DFT results

- hexafluoroacetylacetone (enol) adsorbed on amorphous SiO2 with 4.1 F per nm², associative (non-dissociative) adsorption at 0.69 nm⁻²: r2SCAN+rVV10 (remark: one small patch, and a learned potential made the glass; the surface is metastable, as it has a lower form) minimum non-bonding separation of adsorbate F from surface Si 3.20 Å, maximum change in C–F bond length upon adsorption 0.014 Å
- tungsten silicide (I4/mmm, tetragonal), Ti diffusing by the vacancy mechanism, substitutional on the W site, paired with V_W: r²SCAN (remark: this method missed its lab check; may not be converged with the cell's size; an upper bound) Q at fixed vacancy concentration 6.89 eV
- a-Ga-Zn-O (Ga:Zn = 1:5) containing an F_i defect, site where it relaxes to a fluoride ion in the -1 charge state, d(F–Zn) = 1.95, 2.02, 2.21 Å, E_F = E_C, μ_F = ½E(F2): HSE06 (relaxed in HSE06) (remark: a learned potential made the glass; not checked against measurements; one site in one model) E_f (q = -1) -3.88 eV
- CH2C(O)CHC(CH)O/Ru(0001): rev-vdW-DF2 shortest C–Ru bond length between adsorbate and surface 2.04 Å, shortest O–Ru bond length between adsorbate and surface 2.05 Å, maximum C-C bond length within the adsorbate 1.48 Å, d_max(C-O) within the adsorbate 1.36 Å
- clean TiN(100), reaction [C5H4N]* + Ru(dmbd)(CO)3 → [C5H4N]Ru(dmbd)(CO)2* + CO (Ru(dmbd)(CO)3 = tricarbonyl(2,3-dimethylbutadiene)ruthenium) at a full inhibitor layer of pyridine (bound by pyridine → C5H4N* + ½ H2; 4.5 per nm²), 1.78 nm² surface unit cell: rev-vdW-DF2//r2SCAN+rVV10 (remark: not checked against measurements; a structure isn't fully relaxed; from a constrained structure, not a true saddle) E_TS relative to the separated reactants 5.87 eV
- cluster of 2 Cu atoms on Cu(111), lowest-energy 2D structure, lying flat: r2SCAN+rVV10 minimum Cu–Cu distance within the cluster 2.43 Å, shortest distance to a surface Cu atom 2.36 Å, net Bader charge of the cluster 0.05 e, net Hirshfeld spin moment of the cluster 0.0 μ_B, adhesion energy relative to the free cluster frozen in its supported geometry (positive = bound) 4.55 eV
- an adlayer of CHC on Al-terminated Al3Ti(110), 1.4 nm² cell: r2SCAN+rVV10//rev-vdW-DF2 (remark: not checked against measurements) ΔE_f per adsorbate at 0.7 nm^-2 vs. CH4(g) and H2(g), mean 3.30 eV
- amorphous HfSiO4 network, reaction Hf-O + H2 → Hf-H + H-O of one molecule with one Hf-O bond, at one 2.07 Å bond picked as typical, with the attacked Hf bonded to 6 O, and the leaving O to 1 Si and 2 Hf at angles of 100° and 141° to the bond, with the molecule beside it, before it reacts: r2SCAN+rVV10 (remark: a learned potential made the glass) net Bader charge of the hafnium atom under attack 2.69 e, net Bader charge on the departing O -1.43 e, Bader effective charge of the attacking H atom from the molecule -0.04 e, net atomic charge of the transferred H from Bader analysis 0.04 e
- wurtzite GaN with hafnium substituted on 18.8% of cation sites and a compensating cation-vacancy concentration of 6.25% of cation sites, zero stress, single Ga36Hf9N48 SQS, monodomain state: r2SCAN+rVV10 (remark: this method missed its lab check; functionals disagree widely) piezoelectric charge coefficient (d33) 8.6 pm/V, substrate-clamped piezoelectric response d33,f along c 5.36 pm/V
- the gas-phase dissociation iPr-amd → (CH3)2CHNCNCH(CH3)2 + CH3, parent molecule: the neutral radical of the N,N'-diisopropylacetamidinato ligand: PBE0-D3(BJ)//ωB97X-D3(BJ) (remark: not checked against measurements) D_0 1.12 eV
- amorphous Si3N4 surface with 4.3 NH2 nm⁻² and 4.3 NH nm⁻², reaction N-H* + WOCl4 → N-WCl4(OH)*, A = 1.16 nm², P = 10 Pa: transition-state theory on ωB97M-V//r2SCAN+rVV10 (remark: r2SCAN+rVV10 missed its lab check on sticking probabilities; includes a surface proton's move; its edge-sharing tetrahedra may be unusually reactive; one patch of a glass that a learned potential made; other bonds change too; the slab has a lower form) log10 of the surface reaction rate constant relative to the adsorbed state, k in s⁻¹, T = 250 °C -0.8
- thermal ALD of Ni2Si on Ni-terminated δ-Ni2Si(100) (axes b < a < c) from NiCp2, then SiCl4, then H2, doses: 10 Pa for 2 s then 100 Pa for 10 s then 100 Pa for 10 s, with 5 s purges: a mean-field microkinetic model on r2SCAN+rVV10//rev-vdW-DF2 (worse than guessing on published processes) (remark: this model missed its lab check; the model has no sink for the precursor's carbon, so any that stays limits growth; no sign that the precursor is stable) maximum deposition temperature within the ALD window, scanned from 50 to 400 °C 400 °C